We ran r2SCAN+rVV10 on CdInAsS (space group R3m) and found that its Cd c-axis RMS displacement at 298 K is 0.132 Å, its root-mean-square displacement of cadmium perpendicular to the c axis at 298 K is 0.134 Å, its In c-axis RMS displacement at 298 K is 0.126 Å, its root-mean-square displacement of indium perpendicular to the c axis at 298 K is 0.120 Å, its As c-axis RMS displacement at 298 K is 0.119 Å and its root-mean-square displacement of arsenic perpendicular to the c axis at 298 K is 0.115 Å. When monoclinic CdSnSbAs (space group Cc) is calculated with r2SCAN+rVV10, the rms displacement u_rms of Cd along [100] at T = 298 K is 0.143 Å, the rms displacement u_rms of Cd along [010] at T = 298 K is 0.143 Å, the Cd c-axis RMS displacement at 298 K is 0.145 Å, the rms displacement u_rms of Sn along [100] at T = 298 K is 0.116 Å, the rms displacement u_rms of Sn along [010] at T = 298 K is 0.116 Å and the Sn c-axis RMS displacement at 298 K is 0.111 Å. When triclinic BaAlSi5O2N7 (space group P1) is calculated with r2SCAN, the rms displacement u_rms of Ba along [100] at T = 298 K is 0.110 Å, the rms displacement u_rms of Ba along [010] at T = 298 K is 0.108 Å, the Ba c-axis RMS displacement at 298 K is 0.118 Å, the rms displacement u_rms of Al along [100] at T = 298 K is 0.057 Å, the rms displacement u_rms of Al along [010] at T = 298 K is 0.062 Å and the Al c-axis RMS displacement at 298 K is 0.058 Å. When LaScGe2O7 (space group C2) is calculated with r2SCAN, the rms displacement u_rms of La along [100] at T = 298 K is 0.071 Å, the rms displacement u_rms of La along [010] at T = 298 K is 0.072 Å, the La c-axis RMS displacement at 298 K is 0.098 Å, the rms displacement u_rms of Sc along [100] at T = 298 K is 0.065 Å, the rms displacement u_rms of Sc along [010] at T = 298 K is 0.072 Å and the Sc c-axis RMS displacement at 298 K is 0.074 Å.